Simulation summary

In$_5$Al (Fmmm, #69), Ge-for-Al substitution, site fraction 1/4 / PET-MAD-S 1.6 (machine-learned potential) (remark: doubtful) / ΔE$_{sub}$: 0.17 eV